Calculated properties

r²SCAN run on Ag₂HfSO₆ (Fm3̄m), at a pressure of 10 GPa (remark: doubtful) finished: m_h* (harmonic average over directions) = 3.994 mₑ